{"formula": "Hg3STe2", "sg": "P3m1", "case": "(11-20) facet, 6.7 Å thick layer", "xc": "DFT-PBEsol", "surface energy [J/m2]": 0.17}
{"formula": "GeSiN2O", "sg": "Cm", "case": "(010) facet, 7.5 Å thick layer", "xc": "DFT-PBEsol", "surface energy [J/m2]": 1.99}
{"formula": "TiPtSi2", "sg": "Pmc2_1", "case": "(010) facet, 9.4 Å thick layer", "xc": "DFT (r2SCAN)", "surface energy [J/m2]": 1.37}
{"formula": "Li2SbNbO6", "sg": "R-3", "case": "(11-20) surface, 5.2 Å film", "xc": "DFT-PBE", "surface energy [J/m2]": 0.80}
{"formula": "TiN", "case": "(110) facet, 4.5 Å thick layer", "xc": "DFT-PBE", "surface energy [J/m2]": 2.80}
{"formula": "HfNbO4", "sg": "I4_1/a", "case": "(001) facet, 7.8 Å thick layer", "xc": "WC", "remark": "doubtful: it includes the strain energy of another functional's geometry", "surface energy [J/m2]": 1.32}
{"formula": "wurtzite CuCl", "sg": "P6_3mc", "case": "(11-20) facet, 3.8 Å thick layer", "xc": "PBE+D3(BJ)", "remark": "doubtful: it includes the strain energy of another functional's geometry", "surface energy [J/m2]": 0.25}
{"formula": "ZnSiBi2", "sg": "R3m", "case": "(11-20) facet, 9.0 Å thick layer", "xc": "DFT-PBE", "surface energy [J/m2]": 0.30}
{"formula": "ordered Zr0.5Ti0.5O2", "sg": "I-4m2", "case": "(100) facet, 7.8 Å thick layer", "xc": "DFT-PBEsol", "surface energy [J/m2]": 0.70}
{"formula": "ordered Mg0.25Zn0.75O", "sg": "Amm2", "case": "(010) facet, 7.9 Å thick layer", "xc": "PBE+D3", "remark": "doubtful: it includes the strain energy of another functional's geometry", "surface energy [J/m2]": 2.81}
{"formula": "ordered CaSe0.5Te0.5", "sg": "R3m", "case": "(11-20) facet, 7.1 Å thick layer", "xc": "DFT (r2SCAN)", "surface energy [J/m2]": 0.43}
{"formula": "hexagonal Li3Sb", "sg": "P6_3/mmc", "case": "(0001) facet, 4.2 Å thick layer", "xc": "DFT-PBE", "surface energy [J/m2]": 0.39}
{"formula": "PdCuSn2", "sg": "Pnnm", "case": "(010) facet, 3.5 Å thick layer", "xc": "RPBE", "remark": "doubtful: it includes the strain energy of another functional's geometry", "surface energy [J/m2]": 0.64}
{"formula": "TiO2 (anatase)", "case": "(100) facet, 3.8 Å thick layer", "xc": "optB88-vdW", "surface energy [J/m2]": 0.74, "experimental value": "TiO2 (anatase, I41/amd): mean surface energy 0.74 J/m² (anhydrous surface)"}
{"formula": "B2 RuAl", "sg": "Pm-3m", "case": "(110) facet, 10.6 Å thick layer", "xc": "PET-OMat-S (machine-learned potential)", "surface energy [J/m2]": 2.11}
{"formula": "rock-salt ZrN", "sg": "Fm-3m", "case": "(110) facet, 9.7 Å thick layer", "xc": "rev-vdW-DF2", "remark": "doubtful: it includes the strain energy of another functional's geometry", "surface energy [J/m2]": 2.89}
{"formula": "GdEuO2", "sg": "R3m", "case": "(11-20) facet, 7.7 Å thick layer", "xc": "DFT-PBE", "surface energy [J/m2]": 0.49}
{"formula": "ordered MgS0.5Se0.5", "sg": "R3m", "case": "(11-20) facet, 14.2 Å thick layer", "xc": "PET-OMAD-S (machine-learned potential)", "surface energy [J/m2]": 0.52}
{"formula": "WMo2Si6", "sg": "Immm", "case": "(001) facet, 4.8 Å thick layer", "xc": "DFT-PBEsol", "surface energy [J/m2]": 2.87}
{"formula": "ZnSnN2", "sg": "P-6m2", "case": "(11-20) facet, 3.6 Å thick layer", "xc": "PBE+D3", "remark": "doubtful: it includes the strain energy of another functional's geometry", "surface energy [J/m2]": 1.14}
{"formula": "FeB-type TiSi", "sg": "Pnma", "case": "(001) facet, 12.4 Å thick layer", "xc": "DFT-PBEsol", "surface energy [J/m2]": 2.72}
{"formula": "VFe2Al", "sg": "Fm-3m", "case": "(110) surface, 6.0 Å film", "xc": "PET-OMat-S (machine-learned potential)", "surface energy [J/m2]": 2.75}
{"formula": "Sc2GaAlN4", "sg": "P3m1", "case": "(11-20) facet, 6.6 Å thick layer", "xc": "DFT-PBEsol", "surface energy [J/m2]": 1.55}
{"formula": "RbAlO2", "sg": "Pna2_1", "case": "(010) facet, 11.9 Å thick layer", "xc": "MACE-MPA-0 (machine-learned potential)", "surface energy [J/m2]": 1.06}
{"formula": "LiCoF4", "sg": "P2_1/c", "case": "(010) facet, 7.2 Å thick layer", "xc": "r2SCAN+rVV10", "remark": "not the ground state; doubtful: it includes the strain energy of another functional's geometry", "surface energy [J/m2]": 0.76}
{"formula": "PtPdGeSi", "sg": "P21/m", "case": "(010) surface, 7.2 Å film", "xc": "DFT-PBEsol", "remark": "doubtful: it includes the strain energy of another functional's geometry", "surface energy [J/m2]": 1.57}
{"formula": "Ti2GeSi3", "sg": "P2/c", "case": "(001) surface, 6.4 Å film", "xc": "rev-vdW-DF2", "remark": "doubtful: it includes the strain energy of another functional's geometry", "surface energy [J/m2]": 1.98}
{"formula": "WC-type NbN", "case": "(11-20) facet, 4.4 Å thick layer", "xc": "PET-MAD-S 1.6 (machine-learned potential)", "surface energy [J/m2]": 3.20}
{"formula": "ScGaZnO4", "sg": "R3m", "case": "(11-20) facet, 6.5 Å thick layer", "xc": "DFT (LDA)", "remark": "doubtful: it includes the strain energy of another functional's geometry", "surface energy [J/m2]": 1.44}
{"formula": "orthorhombic MoB", "case": "(001) facet, 10.7 Å thick layer", "xc": "WC", "remark": "doubtful: it includes the strain energy of another functional's geometry", "surface energy [J/m2]": 3.77}
{"formula": "full-Heusler LiPd2Ge", "case": "(110) facet, 6.4 Å thick layer", "xc": "DFT (LDA)", "remark": "doubtful: it includes the strain energy of another functional's geometry", "surface energy [J/m2]": 1.14}
{"formula": "fluorite CdF2", "case": "(110) facet, 15.2 Å thick layer", "xc": "PET-MAD-S 1.6 (machine-learned potential)", "surface energy [J/m2]": 0.73}